With v2-sregTM, we obtain for an orthorhombic ZrNb$_2$C$_3$(010) slab (Immm, #71) (9.0 Å slab) a density of states N(E) averaged over approximately E$_F$ ± 0.2 eV of 0.243 states/eV per atom.